Computed values

We ran PBEsol ΔSCF on r²SCAN+rVV10 geometries on an F atom (bonded to H, and to Si of the surface) of intact adsorbed HF on bare (10-10)-oriented β-Si3N4 surface (0.76 nm⁻² coverage) (remark: its lab check passed, but had no case like this; at best metastable, as a reacted form is lower; less sure, as electrons probably drifted into a level that the hole pulls down) and found that its F 1s BE (vs. E_vac of the adsorbate-free surface, one-point calibration to experiment) is 695.69 eV.

When an F atom (in F4Mo; bonded to Mo; F-Mo 1.82 Å) of reacted MoF6 (split into F4Mo (on Ga and O) and 2 × F (on Ga)) on bare (010)-oriented β-Ga2O3 surface (0.73 nm⁻² coverage) is calculated with r²SCAN ΔSCF on r²SCAN+rVV10 geometries (remark: its lab check passed, but had no case like this; the surface is metastable, as it has a lower form; other products may be lower; less sure, as electrons probably drifted into a level that the hole pulls down), the F 1s BE (vs. E_vac of the adsorbate-free surface, one-point calibration to experiment) is 691.48 eV.